Computed values

LAK gives SnPbGe₂Si₂ in P1̄ (remark: doubtful: it includes the strain energy of another functional's geometry) an energy relative to the composition-weighted average of SnGeSi and PbGeSi in their C2/m forms of 8.709 meV/atom.